Simulation summary

With DFT-HSE06, we obtain for Mo on V's site in V2Te2O9 in P21/c (site 4e at -0.0 0.25 0.04) (remark: further charges may be stable) a (0/+) level relative to the valence band maximum of 2.04 eV and a (0/+) level's depth below the conduction band minimum of 1.19 eV.
With DFT-HSE06, we obtain for a (001)-oriented Br6Rb2W surface in C2/m, No. 12 (outermost layer RbBr3, subsurface W, from the bulk band edges) a VBM depth below vacuum of 5.72 eV.
With r2SCAN with HSE06 band edges, we obtain for P on Si's site in Na2CaZrSi2O7F2 in P21/c (site 4e at 0.1 0.12 0.67, in the growth that favours it most) (remark: further charges may be stable) a ΔE_f(q = +1) with the Fermi energy at the VBM of -3.41 eV and a ΔE_f(q = -1) with the Fermi energy at the VBM of 6.75 eV.
Calculations on the (0001) surface of SiAsSe3 in R-3 (ending in 3 Se over Si) with r2SCAN+rVV10 yield a surface energy of 0.12 J/m^2.
Calculations on the (11-1) surface of HfGe2O6 in C2/c (ending in O over Ge, from the bulk band edges) with DFT-HSE06 yield a VBM depth below vacuum of 9.51 eV.
With r2SCAN with HSE06 band edges, we obtain for a Mg atom occupying an Al lattice site (Mg_Al) in Al6C3N2 in R-3m, No. 166 (site 6c at 0 0 0.31, in the growth that favours it most) (remark: further charges may be stable; Its formation energy is below zero at every Fermi level, so either the crystal takes up this defect in bulk, or a competing phase that would limit it isn't listed) a ΔE_f(q = -1) with the Fermi energy at the VBM of -0.28 eV.
Calculations on S on O's site in Sr2(NO3)(OH)3 in P-62m (site 3f at 0.81 0 0) with DFT-HSE06 yield a (0/2+) level relative to the valence band maximum of 1.65 eV and a (0/2+) level's depth below the conduction band minimum of 3.09 eV.
With r2SCAN with HSE06 band edges, we obtain for interstitial Mg in MgHgO2 in R-3m (in equilibrium with the phases into which the crystal would decompose) a defect formation energy at mid-gap of 4.15 eV.
With r2SCAN with HSE06 band edges, we obtain for a Li atom occupying a Ca lattice site (Li_Ca) in AlCa3P3 in Pnma, No. 62 (site 4c at 0.27 0.25 0.29) a ZPL energy for electron capture by the 0 charge state of 1.20 eV, an E_rel (e⁻ capture at q = 0) of 0.30 eV, a mean phonon energy of the q → q − 1 electron-capture transition with q = 0 of 34 meV, a lower bound on the Huang–Rhys factor S for electron capture in charge state 0 of 9.0, a configuration-coordinate crossing-point barrier for electron capture by the 0 charge state of 0.67 eV and a luminescence band maximum for radiative capture of an electron by the defect with charge 0 of 0.90 eV.
With r2SCAN with HSE06 band edges, we obtain for a N vacancy defect (Vac_N) in wurtzite-derived Mg2N3P (site 8b at 0.14 0.2 0.55, in the growth that favours it most) (remark: further charges may be stable) a ΔE_f(q = +3) with the Fermi energy at the VBM of -0.10 eV, a ΔE_f(q = +2) with the Fermi energy at the VBM of -0.23 eV, a ΔE_f(q = +1) with the Fermi energy at the VBM of 0.01 eV, a ΔE_f(q = 0) with the Fermi energy at the VBM of 3.30 eV, a ΔE_f(q = -1) with the Fermi energy at the VBM of 7.43 eV and a ΔE_f(q = -2) with the Fermi energy at the VBM of 11.85 eV.
With r2SCAN with HSE06 band edges, we obtain for a Cu vacancy defect (Vac_Cu) in copper silver sulfide (AgCuS) in Pnma, No. 62 a (-/0) level relative to the valence band maximum of 0.03 eV and a (-/0) level's depth below the conduction band minimum of 1.19 eV.
Calculations on the F self-interstitial (F_i) in 6H-rubidium magnesium trifluoride with r2SCAN with HSE06 band edges yield an emission linewidth at 300 K for electron capture by the 0 charge state of 0.92 eV.